DFT results

r²SCAN gives CsRbWO₄ [#164] a volume of 23 Å³/atom.

r²SCAN+rVV10 gives BaTc₃As₃ [#176] a volume of 21 Å³/atom.